Crystal & Symmetry & Theory & Result \\
\hline
Mg2Rh5GaP2 & P4/mbm & DFT (r2SCAN) & reflectance (450 nm) 48 %; reflectance (550 nm) 51 %; reflectance (633 nm) 52 %; reflectance (650 nm) 52 % \\
Sr$_2$B$_5$O$_9$(OH)·H$_2$O & #1 & DFT (r2SCAN) & electron mass (at 11° from the normal to the bc plane) 0.57 m_e; electron mass (at 11° from c) 0.62 m_e; electron mass (at 9° from b) 0.65 m_e \\